First-principles data

## Ta₄Mo₅ in I4/mmm
r2SCAN results
states at the Fermi level per eV per atom of its element (Ta 5d): 0.47
states at the Fermi level per eV per atom of its element (Mo 4d): 0.35

## La4Bi2SbN2 in C2/m
r²SCAN+rVV10 results
states at the Fermi level per eV per atom of its element (N 2p): 0.018